DFT (r2SCAN) predicts that monoclinic AgPO2F2 (space group C2/c, No. 15) has a valence-band separation E_v1 − E_v2 of 0.09 eV.